Simulation summary

Task: estimate the rev-vdW-DF2 result for MoCl₄* + Si* -> MoCl₃* + SiCl* on Mo (321) (remark: close to its periodic image, so may depend on the cell's size; a reactant or product has no intact minimum).
Answer: dTS(Mo-Cl), breaking bond 4.26 Å, Cl-Si separation at the saddle point for the nascent bond 2.33 Å, magnitude of the imaginary frequency at the transition state in the rigid-slab approximation 32 cm⁻¹, net adsorbate charge at the transition state from Bader analysis -1.77 e and zero-point energy contribution to the forward activation barrier 0.00 eV